Computed values

revTPSS predicts that ordered Mg0.75Zn0.25O (space group Cmmm) (remark: doubtful: it includes the strain energy of another functional's geometry) has a formation energy per atom of -2.43 eV atom⁻¹.

PBE+D3(BJ) gives Hf4S5ClSe2 (space group P3m1) (far pair) (remark: doubtful: the moment doesn't fit the electron count, so bands are partly filled on this k-mesh) a M_tot per cell of 0.665 μB and a maximum local spin moment of 0.040 μB.

DFT (PBE) gives the (001) facet of β-Ga2O3 (space group C2/m) (11.4 Å film) an ionization potential (IP) of 6.78 eV.

DFT (PBE) gives CuAlCr4S8 (space group I-4m2) a lattice constant a of 7.046 angstrom and a lattice constant c of 9.959 angstrom.

PET-OMat-S (machine-learned potential) predicts that the (111) facet of B32 LiZn (14.0 Å film) has a surface energy of 1.21 J m-2.

rev-vdW-DF2 gives a neutral F interstitial in MoSeTe (space group P-3m1) (24-atom cell, from the pure elements) a formation energy E_f of -0.73 eV.

DFT-LDA gives the (010) facet of Cu2SnS3 (space group Cc) (17.1 Å film) a CBM depth below vacuum of 4.96 eV.

DFT (PBE) gives an Al dopant on a Zn site (site 2 of 8) in ordered ZnS0.875Se0.125 (space group Pm) (6.25% Al) a lattice constant a of 6.737 angstrom, a b lattice parameter of 3.892 angstrom, a lattice constant c of 12.71 angstrom, an average distance from the dopant site to its 4 nearest neighbors of 2.317 angstrom and a change in average atomic volume of 1.425 %.